Computed values

## W2Ir9Pd intermetallic in P4/mmm, Ni_Pd center, 1 of 4 replaced
r²SCAN results
near-Fermi-level density of states (DOS, window half-width ≈ 0.4 eV): 0.640 states/eV per atom

## Mg2ZnCdS4 (magnesium zinc cadmium sulfide) in Cm
HSE06 results
calculated bandgap energy: 3.30 eV

## Ba2PbZr3O9 in C2
PBEsol results
E_form: -3.11 eV atom⁻¹

## MgTe in P42/mnm, (100) surface, 7.8 Å film
HSEsol results
IP: 6.45 eV

## Cu2Al2S3Se in C2, Pb_Al center, 1 of 8 replaced
vdW-DF-cx results
remark: doubtful: it includes the strain energy of another functional's geometry
substitutional energy: 2.81 eV

## GaAl4AsSb4 in Imm2
r²SCAN+rVV10 results
E_form: -0.27 eV atom⁻¹

## Sc4Rh5In intermetallic in P4/mmm, (101) slab, film thickness 12.6 Å
PBEsol results
workfunction: 3.50 eV

## IrAg2CuAl4 intermetallic in P3m1, neutral O_i center, 32-atom supercell
TM results
near-Fermi-level density of states (DOS, window half-width ≈ 0.4 eV): 0.277 states/eV per atom

## MgSc2MnO6 in R-3, Cu substituting for Mg, 1 in 4
PBEsol+U results
total spin moment m_s of the cell: 13 μ_B
largest on-site spin moment: 3.073 μ_B

## CsInBiH (cesium indium bismuth hydride) in P3m1, (11-20) slab, film thickness 9.5 Å
HSE06 results
calculated E_g^dir: 1.589 eV

## AgCuF6 (silver copper fluoride) in R-3, (11-20) slab, film thickness 5.2 Å
SevenNet-0 (machine-learned potential) results
surface energy γ: 0.30 J/m²

## NbRh5Si in P4/mmm
r²SCAN results
lattice constant a: 3.921 angstrom
c-axis lattice parameter: 6.586 angstrom